We ran r2SCAN+U on SrV6O11 in Ama2 and found that its formation energy per atom is -2.6 eV atom⁻¹.
When the (201) surface of scandium zirconium oxide (Sc4ZrO) in C2/c, no. 15 is calculated with r2SCAN+rVV10, the E_vac − EF is 3.2 eV.
When the (201) surface of ZnSb2O6 in P42/mnm is calculated with DFT-r2SCAN, the surface energy per unit area is 1.4 J/m².
When intermetallic ScIrAl5 in P4/mmm, no. 123 is calculated with DFT-r2SCAN, the minimum site-exchange energy of two unlike atoms is 1.76 eV.